DFT results

formula  theory  remark  result
sodium chloride (100) (Fm-3m)/sodium azide (01-12) (R-3m) interface  r2SCAN+rVV10 with HSE06 band edges  -  band offset VBM(NaCl) − VBM(NaN3) -1.18 eV; band offset CBM(NaCl) − CBM(NaN3) 0.265 eV
indium oxyfluoride (101) (Fddd)/silicon triboride (010) (Imma) interface  r2SCAN+rVV10 with HSE06 band edges  -  band offset VBM(InOF) − VBM(SiB3) -2.18 eV; band offset CBM(InOF) − CBM(SiB3) -1.22 eV
gallium arsenide (111)B (F-43m)/tin selenide (100) (Pnma) interface  r2SCAN+rVV10 with HSE06 band edges  -  band offset VBM(GaAs) − VBM(SnSe) 0.426 eV; band offset CBM(GaAs) − CBM(SnSe) 0.749 eV
ruthenium diantimonide (010) (Pnnm)/InGaP2 (100) (P-4m2) [zincblende (110)] interface, coincidence cell 3  r2SCAN+rVV10 with HSE06 band edges  -  band offset VBM(RuSb2) − VBM(InGaP2) 0.0629 eV; band offset CBM(RuSb2) − CBM(InGaP2) -1.20 eV
thallium indium ditelluride (100) (I4/mcm)/phosphorus (010) (Cmce) interface  r2SCAN+rVV10 with HSE06 band edges  -  band offset VBM(TlInTe2) − VBM(P) -0.775 eV; band offset CBM(TlInTe2) − CBM(P) -0.255 eV
P-3m1 ZrS2(0001) on R-3 Y6WO12(11-20)  r2SCAN+rVV10 with HSE06 band edges  -  band offset VBM(ZrS2) − VBM(Y6WO12) -0.128 eV; band offset CBM(ZrS2) − CBM(Y6WO12) -2.87 eV
magnesium orthogermanate (110) (Fd-3m)/bismuth sulfide (100) (Pnma) interface  r2SCAN+rVV10 with HSE06 band edges  -  band offset VBM(Mg2GeO4) − VBM(Bi2S3) -2.01 eV; band offset CBM(Mg2GeO4) − CBM(Bi2S3) 1.61 eV
scandium fluoride (110) (Pm-3m)/rubidium selenide (110) (Fm-3m) interface  r2SCAN+rVV10 with HSE06 band edges  -  band offset VBM(ScF3) − VBM(Rb2Se) -5.85 eV; band offset CBM(ScF3) − CBM(Rb2Se) 0.309 eV
Cmc21 Si2N2O(110) on P-3m1 La2O2S(0001)  r2SCAN+rVV10 with HSE06 band edges  -  band offset VBM(Si2N2O) − VBM(La2O2S) -0.0762 eV; band offset CBM(Si2N2O) − CBM(La2O2S) 2.49 eV
gallium arsenide (110) (F-43m)/hafnium silicate (101) (I41/amd) interface  r2SCAN+rVV10 with HSE06 band edges  -  band offset VBM(GaAs) − VBM(HfSiO4) 2.56 eV; band offset CBM(GaAs) − CBM(HfSiO4) -3.42 eV
silica (100) (P41212)/Ag2BaSnSe4 (001) (I222) interface, coincidence cell 2  r2SCAN+rVV10 with HSE06 band edges  -  band offset VBM(SiO2) − VBM(Ag2BaSnSe4) -4.48 eV; band offset CBM(SiO2) − CBM(Ag2BaSnSe4) 2.21 eV
MgMoN2 (10-12) (P63/mmc)/indium phosphide (100) (F-43m) interface  r2SCAN+rVV10 with HSE06 band edges  -  band offset VBM(MgMoN2) − VBM(InP) 0.501 eV; band offset CBM(MgMoN2) − CBM(InP) 0.398 eV
hafnium oxide (100) (Pca21)/tantalum oxynitride (100) (P21/c) interface  r2SCAN+rVV10 with HSE06 band edges  -  band offset VBM(HfO2) − VBM(TaON) -1.39 eV; band offset CBM(HfO2) − CBM(TaON) 1.57 eV
magnesium aluminate (111) (Fd-3m)/tungsten diselenide (0001) (P63/mmc) interface  r2SCAN+rVV10 with HSE06 band edges  -  band offset VBM(MgAl2O4) − VBM(WSe2) -0.504 eV; band offset CBM(MgAl2O4) − CBM(WSe2) 5.35 eV
SrAs (10-10) (P-62m)/lead telluride (111) (Fm-3m) interface  r2SCAN+rVV10 with HSE06 band edges  -  band offset VBM(SrAs) − VBM(PbTe) 0.0573 eV; band offset CBM(SrAs) − CBM(PbTe) 0.243 eV
I-42d AgAlTe2(110) on P42/mnm TiO2(100)  r2SCAN+rVV10 with HSE06 band edges  -  band offset VBM(AgAlTe2) − VBM(TiO2) 2.81 eV; band offset CBM(AgAlTe2) − CBM(TiO2) 1.40 eV
P21/m HfSe3(001) on P-4m2 Si3Ge(112) [diamond structure (110)]  r2SCAN+rVV10 with HSE06 band edges  -  band offset VBM(HfSe3) − VBM(Si3Ge) -0.386 eV; band offset CBM(HfSe3) − CBM(Si3Ge) -0.384 eV
potassium arsenide (10-10) (P63/mmc)/zinc oxide (11-20) (P63mc) interface  r2SCAN+rVV10 with HSE06 band edges  -  band offset VBM(K3As) − VBM(ZnO) 2.35 eV; band offset CBM(K3As) − CBM(ZnO) 0.557 eV
cadmium telluride (111)B (F-43m)/boron suboxide (0001) (R-3m) interface  r2SCAN+rVV10 with HSE06 band edges  -  band offset VBM(CdTe) − VBM(B6O) 2.17 eV; band offset CBM(CdTe) − CBM(B6O) 0.659 eV
Cu2MgSiS4 (010) (Pmn21)/gallium antimonide (110) (F-43m) interface  r2SCAN+rVV10 with HSE06 band edges  -  band offset VBM(Cu2MgSiS4) − VBM(GaSb) -1.31 eV; band offset CBM(Cu2MgSiS4) − CBM(GaSb) 1.18 eV
tin(IV) fluoride (001) (I4/mmm)/Gd3BiO3 (100) (C2/m) interface  r2SCAN+rVV10 with HSE06 band edges  4f levels left out  band offset VBM(SnF4) − VBM(Gd3BiO3) -6.58 eV; band offset CBM(SnF4) − CBM(Gd3BiO3) -1.66 eV
silver aluminate (11-20) (P63/mmc)/aluminum nitride (10-10) (P63mc) interface  r2SCAN+rVV10 with HSE06 band edges  -  band offset VBM(AgAlO2) − VBM(AlN) 0.124 eV; band offset CBM(AgAlO2) − CBM(AlN) -2.64 eV
RbNdO2 (0001) (R-3m)/strontium selenide (100) (Fm-3m) interface  r2SCAN+rVV10 with HSE06 band edges  4f levels left out  band offset VBM(RbNdO2) − VBM(SrSe) 2.14 eV; band offset CBM(RbNdO2) − CBM(SrSe) 3.99 eV
P3121 GaPO4(0001) on R3m KNO3(11-20)  r2SCAN+rVV10 with HSE06 band edges  -  band offset VBM(GaPO4) − VBM(KNO3) -0.443 eV; band offset CBM(GaPO4) − CBM(KNO3) 1.22 eV